Computed values

Compound  Space group  Case  Functional  Remark  Result  lab value
TiCrCo2Sb2  R3m  +1.5% uniaxial strain along [11-20], other dimensions held  DFT-PBEsol  -  density of states within about 0.2 eV of the Fermi level 0.560 states/eV per atom; spin polarisation near the Fermi level 99.88 %; largest spin moment on one atom 2.478 μB; energy relative to the unstrained cell 2.534 meV/atom; uniaxial stress, positive in tension 3.417 GPa  -
TiVGe4  F222  -0.8% biaxial strain in the (001) plane  RPBE  -  density of states within about 0.2 eV of the Fermi level 0.402 states/eV per atom  -
Ti4TaC5  I4/mmm  on the lattice of Zr4TaC5  DFT-PBEsol  -  density of states within about 0.2 eV of the Fermi level 0.248 states/eV per atom  -
Hf2ZrNbSi4  Pmm2  -  RPBE  -  density of states within about 0.2 eV of the Fermi level 0.471 states/eV per atom  -
In3NPAs  P3m1  -  DFT-r2SCAN  -  density of states within about 0.2 eV of the Fermi level 0.099 states/eV per atom  -
L10 NiFe  P4/mmm  +3.6% shear strain between [110] and [001]  WC  -  density of states within about 0.2 eV of the Fermi level 0.651 states/eV per atom; mean Fermi velocity 4.503 10⁵ m/s; spin polarisation near the Fermi level -28.08 %; largest spin moment on one atom 2.516 μB; energy relative to the unstrained cell 6.366 meV/atom; shear stress 5.103 GPa  unstrained Fe0.5Ni0.5 (alloy, Fm-3m): ordered moment = 2.6 μB (for Fe, neutron diffraction and magnetometry)
NiAs-type PtPb  -  on the lattice of PtSn  DFT (LDA)  -  density of states within about 0.2 eV of the Fermi level 0.455 states/eV per atom; mean Fermi velocity 8.318 10⁵ m/s  -
ZrPd4AuZn2  R-3m  at 2.5 GPa  DFT-PBEsol  -  density of states within about 0.2 eV of the Fermi level 0.555 states/eV per atom  -
Fe6CoPt  P4/mmm  -3% uniaxial strain along [110], other dimensions held  DFT-PBE  -  density of states within about 0.2 eV of the Fermi level 0.623 states/eV per atom; spin polarisation near the Fermi level -42.71 %; largest spin moment on one atom 2.714 μB; uniaxial stress, positive in tension -8.390 GPa  -
ordered Si0.5Ge0.5  I-4m2  -  DFT (LDA)  -  density of states within about 0.2 eV of the Fermi level 0.360 states/eV per atom; mean Fermi velocity 13.23 10⁵ m/s  -
TiMo3Al2C2  P3m1  +1% uniaxial strain along [0001]  DFT (LDA)  doubtful: the k-mesh, or the interpolation on it, may be too coarse  density of states within about 0.2 eV of the Fermi level 0.387 states/eV per atom  -
HgMnS2  P3m1  on the lattice of CdMnS2  DFT-PBE  doubtful  density of states within about 0.2 eV of the Fermi level 0.040 states/eV per atom; spin polarisation near the Fermi level 25.60 %  -